Ag<sub>3</sub>PSe<sub>4</sub> [No. 121], free holes by r2SCAN with spin–orbit coupling (remark: The undoped crystal's own electrons and holes change the coefficient by 10 μV/K or more up to 10¹⁸ per cm³ at 600 K and up to 10¹⁹ at 900 K, and the second set's often at heavier doping and lower temperature too. Those values, of which some even have their sign reversed, hang on the gap, and on giving electrons and holes the same relaxation time. r2SCAN usually makes a gap too narrow. HSE06 gives these bands a gap of 1.29 eV) → Seebeck coefficient at 600 K and a carrier concentration of 1e+18 cm⁻³ 693 μV K⁻¹, Seebeck coefficient at 600 K and a carrier concentration of 1e+19 cm⁻³ 552 μV K⁻¹, Seebeck coefficient at 600 K and a carrier concentration of 1e+20 cm⁻³ 356 μV K⁻¹, Seebeck coefficient at 600 K and a carrier concentration of 1e+21 cm⁻³ 167 μV K⁻¹
dipotassium cyanamide [No. 12], free holes by r2SCAN with spin–orbit coupling → Seebeck coefficient at 600 K and a carrier concentration of 1e+18 cm⁻³ 825 μV K⁻¹, Seebeck coefficient at 600 K and a carrier concentration of 1e+19 cm⁻³ 626 μV K⁻¹, Seebeck coefficient at 600 K and a carrier concentration of 1e+20 cm⁻³ 428 μV K⁻¹, Seebeck coefficient at 600 K and a carrier concentration of 1e+21 cm⁻³ 232 μV K⁻¹
beta-magnesium silver antimonide [No. 129], conduction electrons by r2SCAN with spin–orbit coupling (remark: The undoped crystal's own electrons and holes change the coefficient by 10 μV/K or more up to 10²¹ per cm³ at 300 K, up to 10²¹ at 600 K and up to 10²¹ at 900 K, and the second set's often at heavier doping and lower temperature too. Those values, of which some even have their sign reversed, hang on the overlap, and on giving electrons and holes the same relaxation time. r2SCAN can close a real gap. HSE06 gives these bands no gap) → Seebeck coefficient at 600 K and a carrier concentration of 1e+18 cm⁻³ 13 μV K⁻¹, Seebeck coefficient at 600 K and a carrier concentration of 1e+19 cm⁻³ 13 μV K⁻¹, Seebeck coefficient at 600 K and a carrier concentration of 1e+20 cm⁻³ 11 μV K⁻¹, Seebeck coefficient at 600 K and a carrier concentration of 1e+21 cm⁻³ -20 μV K⁻¹
LiPrGe [P-62m], electrons by r2SCAN with spin–orbit coupling (remark: The undoped crystal's own electrons and holes change the coefficient by 10 μV/K or more up to 10¹⁹ per cm³ at 300 K, up to 10²⁰ at 600 K and up to 10²⁰ at 900 K, and the second set's often at heavier doping and lower temperature too. Those values hang on the overlap, and on giving electrons and holes the same relaxation time. r2SCAN can close a real gap. In the DFT code and without spin-orbit coupling, HSE06 gives these bands no gap) → Seebeck coefficient at 600 K and a carrier concentration of 1e+18 cm⁻³ -40 μV K⁻¹, Seebeck coefficient at 600 K and a carrier concentration of 1e+19 cm⁻³ -49 μV K⁻¹, Seebeck coefficient at 600 K and a carrier concentration of 1e+20 cm⁻³ -80 μV K⁻¹, Seebeck coefficient at 600 K and a carrier concentration of 1e+21 cm⁻³ -24 μV K⁻¹
BaSrTi2O6 [P4/mmm], electrons by HSE06 with spin–orbit coupling → Seebeck coefficient at 600 K and a carrier concentration of 1e+18 cm⁻³ -697 μV K⁻¹, Seebeck coefficient at 600 K and a carrier concentration of 1e+19 cm⁻³ -499 μV K⁻¹, Seebeck coefficient at 600 K and a carrier concentration of 1e+20 cm⁻³ -304 μV K⁻¹, Seebeck coefficient at 600 K and a carrier concentration of 1e+21 cm⁻³ -130 μV K⁻¹
Sr<sub>2</sub>InGaS<sub>5</sub> [No. 36], conduction electrons by r2SCAN with spin–orbit coupling → Seebeck coefficient at 600 K and a carrier concentration of 1e+18 cm⁻³ -546 μV K⁻¹, Seebeck coefficient at 600 K and a carrier concentration of 1e+19 cm⁻³ -350 μV K⁻¹, Seebeck coefficient at 600 K and a carrier concentration of 1e+20 cm⁻³ -172 μV K⁻¹, Seebeck coefficient at 600 K and a carrier concentration of 1e+21 cm⁻³ -61 μV K⁻¹
KNdPdO<sub>3</sub> [No. 12], free holes by hybrid DFT (HSE06) → Seebeck coefficient at 600 K and a carrier concentration of 1e+18 cm⁻³ 780 μV K⁻¹, Seebeck coefficient at 600 K and a carrier concentration of 1e+19 cm⁻³ 582 μV K⁻¹, Seebeck coefficient at 600 K and a carrier concentration of 1e+20 cm⁻³ 384 μV K⁻¹, Seebeck coefficient at 600 K and a carrier concentration of 1e+21 cm⁻³ 185 μV K⁻¹
ScSeS [C2/m], holes by HSE06 with spin–orbit coupling → Seebeck coefficient at 600 K and a carrier concentration of 1e+18 cm⁻³ 664 μV K⁻¹, Seebeck coefficient at 600 K and a carrier concentration of 1e+19 cm⁻³ 468 μV K⁻¹, Seebeck coefficient at 600 K and a carrier concentration of 1e+20 cm⁻³ 285 μV K⁻¹, Seebeck coefficient at 600 K and a carrier concentration of 1e+21 cm⁻³ 132 μV K⁻¹
ordered ZnGe<sub>0.5</sub>Si<sub>0.5</sub>P<sub>2</sub> [No. 82], free holes by r2SCAN with spin–orbit coupling → Seebeck coefficient at 600 K and a carrier concentration of 1e+18 cm⁻³ 632 μV K⁻¹, Seebeck coefficient at 600 K and a carrier concentration of 1e+19 cm⁻³ 435 μV K⁻¹, Seebeck coefficient at 600 K and a carrier concentration of 1e+20 cm⁻³ 247 μV K⁻¹, Seebeck coefficient at 600 K and a carrier concentration of 1e+21 cm⁻³ 93 μV K⁻¹
Zr<sub>2</sub>TiNi<sub>2</sub>Pd<sub>2</sub>As<sub>4</sub> [No. 6], conduction electrons by r2SCAN with spin–orbit coupling (remark: The undoped crystal's own electrons and holes change the coefficient by 10 μV/K or more up to 10²¹ per cm³ at 300 K, up to 10²¹ at 600 K and up to 10²¹ at 900 K, and the second set's often at heavier doping and lower temperature too. Those values hang on the overlap, and on giving electrons and holes the same relaxation time. r2SCAN can close a real gap. HSE06 gives these bands no gap) → Seebeck coefficient at 600 K and a carrier concentration of 1e+18 cm⁻³ -4 μV K⁻¹, Seebeck coefficient at 600 K and a carrier concentration of 1e+19 cm⁻³ -5 μV K⁻¹, Seebeck coefficient at 600 K and a carrier concentration of 1e+20 cm⁻³ -13 μV K⁻¹, Seebeck coefficient at 600 K and a carrier concentration of 1e+21 cm⁻³ -62 μV K⁻¹
Ca2(SO3)(SO4) [P-1], electrons by r2SCAN with spin–orbit coupling → Seebeck coefficient at 600 K and a carrier concentration of 1e+18 cm⁻³ -720 μV K⁻¹, Seebeck coefficient at 600 K and a carrier concentration of 1e+19 cm⁻³ -522 μV K⁻¹, Seebeck coefficient at 600 K and a carrier concentration of 1e+20 cm⁻³ -325 μV K⁻¹, Seebeck coefficient at 600 K and a carrier concentration of 1e+21 cm⁻³ -137 μV K⁻¹
AgZrF<sub>5</sub> [No. 71], conduction electrons by HSE06 with spin–orbit coupling → Seebeck coefficient at 600 K and a carrier concentration of 1e+18 cm⁻³ -557 μV K⁻¹, Seebeck coefficient at 600 K and a carrier concentration of 1e+19 cm⁻³ -361 μV K⁻¹, Seebeck coefficient at 600 K and a carrier concentration of 1e+20 cm⁻³ -190 μV K⁻¹, Seebeck coefficient at 600 K and a carrier concentration of 1e+21 cm⁻³ -126 μV K⁻¹
ordered Mg<sub>0.5</sub>Hg<sub>0.5</sub>Se [No. 31], free holes by r2SCAN with spin–orbit coupling (remark: The undoped crystal's own electrons and holes change the coefficient by 10 μV/K or more up to 10¹⁸ per cm³ at 900 K, and the second set's often at heavier doping and lower temperature too. Those values hang on the gap, and on giving electrons and holes the same relaxation time. r2SCAN usually makes a gap too narrow. HSE06 gives these bands a gap of 1.28 eV) → Seebeck coefficient at 600 K and a carrier concentration of 1e+18 cm⁻³ 563 μV K⁻¹, Seebeck coefficient at 600 K and a carrier concentration of 1e+19 cm⁻³ 368 μV K⁻¹, Seebeck coefficient at 600 K and a carrier concentration of 1e+20 cm⁻³ 188 μV K⁻¹, Seebeck coefficient at 600 K and a carrier concentration of 1e+21 cm⁻³ 73 μV K⁻¹
Sb4Te3Se3 [Cm], holes by HSE06 with spin–orbit coupling → Seebeck coefficient at 600 K and a carrier concentration of 1e+18 cm⁻³ 60 μV K⁻¹, Seebeck coefficient at 600 K and a carrier concentration of 1e+19 cm⁻³ 192 μV K⁻¹, Seebeck coefficient at 600 K and a carrier concentration of 1e+20 cm⁻³ 167 μV K⁻¹, Seebeck coefficient at 600 K and a carrier concentration of 1e+21 cm⁻³ 50 μV K⁻¹
K2SiO2(NH2)2 [P21/c], holes by HSE06 with spin–orbit coupling (remark: The holes are so heavy that they may hop rather than move in bands, which the calculation assumes) → Seebeck coefficient at 600 K and a carrier concentration of 1e+18 cm⁻³ 835 μV K⁻¹, Seebeck coefficient at 600 K and a carrier concentration of 1e+19 cm⁻³ 636 μV K⁻¹, Seebeck coefficient at 600 K and a carrier concentration of 1e+20 cm⁻³ 438 μV K⁻¹, Seebeck coefficient at 600 K and a carrier concentration of 1e+21 cm⁻³ 238 μV K⁻¹
AlPS4 [P222], electrons by r2SCAN with spin–orbit coupling → Seebeck coefficient at 600 K and a carrier concentration of 1e+18 cm⁻³ -736 μV K⁻¹, Seebeck coefficient at 600 K and a carrier concentration of 1e+19 cm⁻³ -538 μV K⁻¹, Seebeck coefficient at 600 K and a carrier concentration of 1e+20 cm⁻³ -340 μV K⁻¹, Seebeck coefficient at 600 K and a carrier concentration of 1e+21 cm⁻³ -146 μV K⁻¹